Within GLLB-SC, 2H-carborundum (+3.6% [11-20]/[1-100] shear strain) is found to have a theoretical smallest direct gap of 5.303 eV. As measured, unstrained SiC (cubic, F-43m) has a smallest direct gap of 6.0 eV (300 K).
Within PET-OMAD-S (machine-learned potential), ZnRuTi2 (P4/mmm) (under uniaxial strain of +1% in the [001] direction) is found to have a lowest zone-center optical phonon frequency (negative if imaginary) of 138.0 cm^-1.